Simulation summary

Calculations on Cd3S2Se (I-4m2) with DFT (PBEsol) yield a lattice constant a of 4.187 Å, a lattice constant c of 17.73 Å, a density of 5.131 g/cm³ and a mean distance to the nearest neighbour of 2.549 Å.
With PBE+D3(BJ), we obtain for Sn3S5Se (P3m1) (-3% uniaxial strain along [0001]) a lattice constant a of 3.705 Å, a lattice constant c of 16.95 Å, a density of 4.907 g/cm³, a mean distance to the nearest neighbour of 2.599 Å, a shortest distance from Se to its first shell of neighbours of 2.683 Å and a longest distance from Se to its first shell of neighbours of 2.683 Å.
Calculations on CdHg2Te3 (Imm2) with DFT (PBEsol) yield a lattice constant a of 4.611 Å, a lattice constant b of 13.81 Å, a lattice constant c of 6.498 Å, a density of 7.195 g/cm³, a mean distance to the nearest neighbour of 2.816 Å and a shortest distance from Cd to its first shell of neighbours of 2.813 Å.
With DFT (PBE), we obtain for Sr3HfTi2O9 (P4/mmm) (+2% (001) biaxial strain) a lattice constant a of 4.109 Å, a lattice constant c of 11.86 Å, a density of 5.648 g/cm³, a mean distance to the nearest neighbour of 2.156 Å, a shortest distance from O to its first shell of neighbours of 1.910 Å and a longest distance from O to its first shell of neighbours of 2.089 Å.
Calculations on LiAlTe2 (R-3m) with DFT (PBE) yield a lattice constant a of 4.040 Å, a lattice constant c of 20.97 Å, a density of 4.859 g/cm³ and a mean distance to the nearest neighbour of 2.870 Å.
Calculations on Li2Fe2PAs (P4mm) (-0.75% uniaxial strain along [001]) with DFT (PBEsol) yield a lattice constant a of 3.709 Å, a lattice constant c of 5.937 Å, a density of 4.706 g/cm³, a mean distance to the nearest neighbour of 2.360 Å, a shortest distance from P to its first shell of neighbours of 2.195 Å and a longest distance from P to its first shell of neighbours of 2.195 Å.
With DFT (r2SCAN), we obtain for RuIrO4 (P-421m) (+3% (110) biaxial strain) a lattice constant a of 4.530 Å, a lattice constant c of 6.485 Å, a density of 8.927 g/cm³, a mean distance to the nearest neighbour of 1.978 Å, a shortest distance from O to its first shell of neighbours of 1.931 Å and a longest distance from O to its first shell of neighbours of 2.057 Å.
Calculations on LuBiAl2O6 (P4/mmm) (at 6 GPa) with DFT (PBEsol) yield a lattice constant a of 3.680 Å, a lattice constant c of 7.369 Å, a density of 8.886 g/cm³, a mean distance to the nearest neighbour of 1.983 Å and a mean distance from the Bi site to its 12 nearest neighbours of 2.633 Å.